Calculated properties

Ga2Al3BAs6 (P3m1); DFT (PBE); computed band gap 0.00 eV
KCu4Se3 (No. 123); DFT (PBEsol); volume 18.8 Å³/atom
ordered Mg0.5Zn0.5Se (No. 156); DFT-LDA; volume 23.8 Å³/atom
YBiGaN3 (No. 156); DFT (PBE) (remark: doubtful: it includes the strain energy of another functional's geometry); formation energy -0.17 eV/atom